crystal  symmetry  system  theory  remark  CBM effective mass [m0]
trigonal Rb$_3$Sb$_2$Cl$_9$  P321, trigonal  with the lattice vectors of Cs$_3$Sb$_2$Cl$_9$  r2SCAN  -  0.95
orthorhombic HfZrSi$_2$O$_8$  C222, orthorhombic  -  r2SCAN  doubtful  1.26
monoclinic GeSi$_2$O$_6$  C2, monoclinic  under biaxial strain of +1.5% in the (100) plane, other dimensions fixed  AM05  -  0.56
monoclinic Sn$_3$GeO$_8$  P2, monoclinic  -  LAK  -  0.22
monoclinic Sr$_2$MgB$_2$Se$_6$  C2/m, monoclinic  -  PBE  -  0.60
baddeleyite (ZrO$_2$)  -  uniaxial [001] strain of +2%, laterally clamped  LDA  -  1.47
orthorhombic CdBe$_3$S$_2$Te$_2$  Cmm2, orthorhombic  -  r2SCAN  -  0.32
orthorhombic CuBiO$_2$  Immm, orthorhombic  -  LAK  -  0.42
orthorhombic SrCaZr$_2$O$_6$  Cmmm, orthorhombic  -  PBE  -  0.55
monoclinic Zn$_2$InAl$_3$O$_8$  Cm, monoclinic  biaxially strained by -1.5% in the (100) plane  PBE  -  0.29
LaLuNb2O8  C2  -  PBE  doubtful  1.62
SnSiGe2O8  P-1  +0.5% biaxial strain in the (001) plane  r2SCAN  -  0.28
monoclinic Pb$_3$Ti$_2$SnO$_9$  Pm, monoclinic  biaxially strained by -1% in the (001) plane  PBEsol  doubtful  2.70
rhombohedral LiBS$_2$  R3m, rhombohedral  under 2 GPa  PBE  -  0.46
Hf3Si3N8  R3  +2.25% uniaxial strain along [0001]  PBE  -  0.90
Ge3Si3N8  R3  -  PBEsol  -  0.36
Zr3HfO8  P-4m2  on the lattice of Zr3TiO8  PBEsol  -  0.82
monoclinic InGa$_2$AlP$_4$  Pm, monoclinic  -  PBEsol  doubtful  0.30
trigonal TiSiC$_2$  P3m1, trigonal  -  PBEsol  -  0.89
orthorhombic ScSn$_2$TaO$_6$  Pmm2, orthorhombic  -  LAK  -  0.37
GaS  -  sheet  PBEsol  -  0.52
trigonal KNaBr$_2$  P$\bar{3}$m1, trigonal  with the lattice vectors of KAgBr$_2$  rSCAN  -  0.35
monoclinic Ga$_5$AlP$_6$  Cm, monoclinic  biaxially strained by -1% in the (001) plane  PBE  doubtful  0.38
ScAl3O6  R3  -  PBEsol  -  2.40
hexagonal MoWS$_2$Se$_2$  P$\bar{6}$m2, hexagonal  -  PBE  -  0.63
YLuAl2O6  P-3m1, No. 164  uniaxially strained by +3.6% along [0001], zero transverse strain  PBEsol  -  0.37
HgZn2S2Se  P3m1  -  TASK  -  0.16
rhombohedral In$_2$Ga$_2$P$_3$As  R3m, rhombohedral  -  PBEsol  doubtful: the gap is so narrow that the bands may be inverted  0.04
rhombohedral K$_4$ZnSbAs  R3m, rhombohedral  -  PBE  -  0.23
LiAgCl2  I41/amd  -  LDA  -  0.37
trigonal YScAlN$_3$  P3m1, trigonal  -  WC  doubtful: the gap is so narrow that the bands may be inverted  0.27
Ga$_6$Se$_5$S  -  sheet  SCAN  -  0.19